ωB97X-D3(BJ) predicts that gaseous Ga(OH)3 (name: trihydroxogallium) has a Ga–O interatomic distance (central atom to ligand) of 1.776 Å and an angle O-Ga-O of 120 °.